DFT results

Compound	Space group	System	Method	Result
PtPd₂NiSi₄	Pm, #6	+1.5% biaxial (001) strain at constant perpendicular cell length	DFT-LDA	near-Fermi-level density of states (DOS, window half-width ≈ 0.2 eV) 0.290 states/eV per atom; strain energy per atom 7.783 meV/atom; direction-averaged in-plane stress σip (positive for tension) 5.746 GPa
hafnium nitride	P6₃/mmc, #194	starting from the NiAs-type structure	r²SCAN	near-Fermi-level density of states (DOS, window half-width ≈ 0.2 eV) 0.344 states/eV per atom